With r²SCAN+rVV10, we obtain for Ge substituting for P in H2MnPCO6 (space group C2/m) (1 in 4) a net spin moment of the cell of 19 μB and a largest spin moment on one atom of 4.316 μB.